First-principles data

Formula & Space group & Case & Functional & Remark & Result \\
\hline
HfGeTe & P4/nmm, No. 129 & electrons & HSE06 + SOC & - & Seebeck coefficient at 600 K (doping 1e+18 per cm³) -4 μV/K; Seebeck coefficient at 600 K (doping 1e+19 per cm³) -4 μV/K; Seebeck coefficient at 600 K (doping 1e+20 per cm³) -3 μV/K \\
a-Al0.8Sn0.2O1.6 gate dielectric on 4H-SiC & - & - & r2SCAN & a learned potential made the glass & insulator density 3.894 g/cm³; insulator's optical permittivity 3.016 \\
MgCd4Te5 & R3m, No. 160 & - & HSE06 + SOC & - & undoped Seebeck coefficient (c, 900 K) -725 μV/K \\
Ti5CrRh4 & P4/mmm & - & r²SCAN + SOC & - & orbital moments (spins along c, Cr) -0.003 μB; orbital moments (spins along a, Cr) -0.002 μB \\
AuIn2Ga2 & P4/mbm, No. 127 & - & r2SCAN & - & field gradient Vzz (Au) 21.9 ×10²¹ V/m²; field gradient's asymmetry (Au) 0.00; quadrupole coupling size (Au) 289 MHz; highest NQR line (Au) 145 MHz \\
Ni0.125Mg0.875TiO3 & R-3 & random alloy & r²SCAN+U & - & net spin moment 0.00 μB/atom \\
CsV(SO4)2 & P-3 & at 300 K & r²SCAN+U & - & lattice thermal conductivity within one 100 nm grain (a) 2.3 W/(m K); lattice thermal conductivity within one 100 nm grain (b) 2.3 W/(m K) \\
Y4SnTe4 & C2/m, No. 12 & holes & HSE06 + SOC & - & Seebeck coefficient at 300 K (doping 1e+20 per cm³) -1 μV/K \\
Mg2PtAu4 & I4/mmm, No. 139 & 197Au Mössbauer spectrum & r2SCAN & - & quadrupole splitting (Au) -3.22 mm/s; field gradient Vzz (Au) -27.5 ×10²¹ V/m²; field gradient's asymmetry (Au) 0.80 \\
cuprorivaite (CaCuSi4O10) & - & calculated at 300 K & r2SCAN & - & lattice thermal conductivity 2.3 W/(m K); isotopically pure lattice thermal conductivity 2.3 W/(m K); lattice thermal conductivity in 100 nm grains 2.1 W/(m K); lattice thermal diffusivity 1.1 mm²/s; heat capacity weighted anharmonic linewidth percent of frequency 2.8 \\
baddeleyite-type HfO2 & - & Nb-O pair (Nb_{Hf}–O_{i}) & HSE06 & - & metastable transition level above valence band (0/-1) 1.76 eV; metastable transition level below conduction band (0/-1) 3.96 eV \\
Nb4AuSiC2 & P-6m2, No. 187 & - & r2SCAN & - & field gradient Vzz (Au) -35.5 ×10²¹ V/m²; field gradient's asymmetry (Au) 0.00; quadrupole coupling size (Au) 470 MHz; highest NQR line (Au) 235 MHz \\
SrAuSi3 & I4mm, No. 107 & - & r2SCAN & - & field gradient Vzz (Au) -6.24 ×10²¹ V/m²; field gradient's asymmetry (Au) 0.00 \\
Y2Co2Ni15 & R-3m, No. 166 & - & r²SCAN + SOC & - & orbital moments (spins along c, Y) -0.007 μB; orbital moments (spins along a, Y) -0.007 μB \\
Ag2MgSiSe3S & Cm, No. 8 & - & r2SCAN & - & rms displacement at 298 K (S, a) 0.109 Å; rms displacement at 298 K (S, b) 0.143 Å; rms displacement at 298 K (S, c) 0.112 Å \\
CrO2F2 & P21/c, No. 14 & holes & r²SCAN + SOC & The holes are so heavy that they may hop rather than move in bands, which the calculation assumes & highest power factor over relaxation time (300 K) 7.0 ×10¹⁰ W/(m K² s) \\